DFT results

[SevenNet-l3i5 (machine-learned potential)] BaPb3S4 [P4/mmm]: lowest Γ-point phonon frequency excluding acoustic modes (imaginary reported as negative) = -69.61 cm^-1
[MACE-MPA-0 (machine-learned potential)] HfCrAl6 [P4/mmm] (remark: without LO-TO splitting): highest phonon wavenumber at q = 0 (without LO–TO splitting) = 329 cm^-1